Simulation summary

| crystal | system | method | remark | binding energy (positive if bound) relative to interstitial H 7.3 Å into the bixbyite In2O3 (Fermi level at the VBM of bixbyite In2O3) [eV] | binding energy (positive if bound) relative to interstitial H 7.3 Å into the bixbyite In2O3 (Fermi level at mid-gap of bixbyite In2O3) [eV] |
|---|---|---|---|---|---|
| oxygen vacancy after H addition in the near-interface region of Al2O3 (amorphous) on In2O3(001) (bixbyite) | 7.3 Å from interface 1, on the bixbyite In2O3 side | DFT-r2SCAN | one site in one model; the passivant doesn't stay bonded at the defect; its depth differs with its charge; not checked against measurements | -0.09 | -0.09 |